First-principles data

Y-Au-Zn-Al compound Y2Au4Zn3Al in P-4m2
functional: r2SCAN
cell volume per atom: 19.4 A^3/atom

Ca1 O8 Se2 U1 in P-1
functional: r2SCAN
cell volume per atom: 15.4 A^3/atom